DFT results

bare Mo(110), S atom (bonded to 2 O, and to Mo of the surface) of intact adsorbed SO2, coverage 0.89 per nm² / r²SCAN+rVV10 (remark: at best metastable, as a reacted form is lower) / S-O bond distance: 1.66 Å / sulfur–molybdenum bond distance to the surface: 2.41 Å / z coordinate relative to the highest non-hydrogen atom of the slab without adsorbate: 2.1 Å